DFT results

According to r²SCAN+rVV10, one K atom on free-standing monolayer 1T-SnS2 with one S vacancy in the upper face (where it lands from below) has a Bader partial charge of potassium of 0.89 e, a m_Hirshfeld(K) of 0.01 μ_B, a net spin moment of 1 μ_B and a shortest K-S distance of 3.05 angstrom.
According to r2SCAN, the point defect Bᵢ in TaC (Fm3̄m, #225) (lowest-energy site, B coordinated by 3 C and 1 Ta) has a minimum B-C distance of 1.66 angstrom, a minimum B-Ta distance of 2.08 angstrom and a distance from B to the nearest ideal Ta lattice site of 1.62 angstrom.
At the HSE06 level, the point defect Sn_Si in α-quartz SiO₂ (P3₂21, #154) (M_tot = 0 μ_B at q = 0, M_tot = 1 μ_B at q = -1) (remark: the same atoms are lower as another defect) shows a configuration-coordinate difference ΔQ between the q = 0 and q = -1 equilibrium geometries of 6.16 amu^½ Å and a maximum atomic displacement between charge states 0 and -1 of 0.78 angstrom.
According to rev-vdW-DF2//r²SCAN+rVV10, a neutral C atom on Ge's site in clean Ge(001)-2×1 with −3.0% in-plane biaxial strain (1.20 nm² supercell) (remark: r2SCAN+rVV10 missed its lab check; includes a rearrangement of the surface) has a segregation energy from the ninth to the second atomic layer, negative if favourable of -0.38 eV.
According to RPBE//rev-vdW-DF2, the reaction SiOC(CH3)(CHC(CH3)(O))* → acac* + Si* on Si-terminated PtSi(011) (axes b < a < c) (acac: acetylacetonate) (remark: not checked against measurements) has a ΔrE for separately adsorbed species of 0.14 eV.
At the r2SCAN level, h-BN-like ZnO with 50% Mg substitution on the cation sublattice, layers constrained to be planar (on a wurtzite-phase (0001) template at 0% epitaxial strain, single quasirandom Zn₂₄Mg₂₄O₄₈ supercell) (remark: not checked against measurements) shows a relative energy (wurtzite film = 0) of 177.3 meV per formula unit.
According to PBEsol on HSE06 geometries, the model's 3 Si atoms bonded to three O and one C in the amorphous SiO2 in a stack of nitrided SiO₂ layer on the basal faces of 4H-SiC (remark: atoms' shifts narrowly missed their lab check; one small model of the interface; the frozen core made Si's shifts 12% too large in test molecules; includes this model's interface dipole) has a mean initial-state Si 2p binding-energy shift (relative to the mean line inside the 4H-SiC) of 1.01 eV, a lowest initial-state Si 2p binding-energy shift (relative to the mean line inside the 4H-SiC) of 0.87 eV and a highest initial-state Si 2p binding-energy shift (relative to the mean line inside the 4H-SiC) of 1.22 eV.
According to HSE06 on r²SCAN geometries, a Zn atom (bonded to 4 O; 3.69 Å from the defect) at an O vacancy (charge +2; the missing O was bonded to 2 In and 1 Ga; nearest metals In at 2.1 Å, In at 2.5 Å, Ga at 2.6 Å, Ga at 3.2 Å and Zn at 3.6 Å) in low-density non-crystalline InGaZnO₄ (mass density 5.53 g/cm³) (remark: such values missed their lab check; a learned potential made the glass; includes a lasting rearrangement of the glass) has a ⁶⁷Zn quadrupolar coupling constant C_Q of 27.7 MHz.
According to optB88-vdW//PBE0-D3(BJ), the gas-phase reaction SiI(CH3)3 → C2H6 + SiICH3 (remark: not checked against measurements) has a ΔrH(298 K) of 220.2 kJ/mol.
At the r²SCAN+rVV10 + transition-state theory with a kT/h prefactor level, an S vacancy near the interface of amorphous HfO₂ on monolayer WS₂ (1.5 Å into the monolayer WS2 from interface 1, total charge +1, reaction: H in the S vacancy → the vacancy + H on a nearby anion) (remark: one path at one site in one model; not checked against measurements) shows a log10 of the ZPE-corrected forward rate constant in s⁻¹ at 125 °C of -8.6, a log10 of the ZPE-corrected forward rate constant in s⁻¹ at 400 °C of 0.4, a common logarithm of the zero-point-corrected back-reaction rate in s⁻¹ at 125 °C of -19.9 and a common logarithm of the zero-point-corrected back-reaction rate in s⁻¹ at 400 °C of -6.3.
At the scalar-relativistic MP2 level, the C–Sn pair (neutral atoms, isolated) (lowest-lying state found, central collision (b = 0), energy in the centre-of-mass frame) (remark: not checked against measurements) shows a r_min at 1 eV of 1.516 angstrom, a r_min at 3 eV of 1.445 angstrom, a r_min at 10 eV of 1.298 angstrom, a r_min at 30 eV of 1.099 angstrom, a r_min at 100 eV of 0.846 angstrom and a r_min at 300 eV of 0.634 angstrom.
At the rev-vdW-DF2 level, adsorbed CH₂NCH on Ni–Si-terminated NiSi(010) (lattice constants ordered b < a < c) (remark: this method missed its lab check) shows a formation energy referenced to gas-phase CH₄, NH₃ and H₂ of 1.87 eV.
At the r2SCAN level, an O atom (bonded to 2 In and 1 Zn; 3.60 Å from the defect) at interstitial H (charge -1; as a hydroxyl; nearest metals Zn at 2.3 Å, Ga at 2.5 Å, In at 2.5 Å, Zn at 2.7 Å and Ga at 2.8 Å) in amorphous multicomponent oxide with In, Ga and Zn cations in a mole ratio of 4:1:1 (remark: such values missed their lab check; a learned potential made the glass; it may ionize in a larger cell; metals trap two of the electrons, and in HSE06 such forms are almost never as stable as charge +1) shows a ¹⁷O quadrupole coupling constant (C_Q) of 4.07 MHz and an asymmetry parameter η of the electric field gradient tensor of 0.36.
At the optB88-vdW//r²SCAN+rVV10 level, SiCl4 adsorbed on Si(100)-(2×1) with Cl-Si-Si-Cl surface dimers (one Cl per dimer atom) (surface cell area 1.18 nm²) (remark: not checked against measurements) shows an energy of molecular adsorption, with negative values meaning bound of -0.38 eV.
At the harmonic transition-state theory on RPBE//rev-vdW-DF2 level, the surface reaction AlHI₂_ads → AlHI_ads + I_ads on single-crystal Cu(111) shows a 200 °C forward rate constant, log10(k/s⁻¹) of 11.6, a 300 °C forward rate constant, log10(k/s⁻¹) of 11.7, a 400 °C forward rate constant, log10(k/s⁻¹) of 11.9 and a base-10 logarithm of the reactive sticking coefficient at 300 °C of 0.0.
At the ωB97M-V//ωB97X-D3(BJ) level, the gas-phase dissociative electron attachment e⁻ + InMe(OEt) → In(OEt) + CH3⁻ (remark: not checked against measurements) shows a thermodynamic threshold (T = 0 K) of 0.61 eV.